DFT results

Pm-3m RbCaF3 (110)/Pnma LaYO3 (001) heterostructure; r²SCAN+rVV10 with HSE06 band edges; valence-band offset (RbCaF3 minus LaYO3) -3.42 eV; conduction-band offset (RbCaF3 minus LaYO3) -1.05 eV
P31c Si3N4 (10-10) covered by Fm-3m Au (111); r²SCAN+rVV10; shortest distance across the interface 2.05 Å; interface dipole Δ -0.00109 eV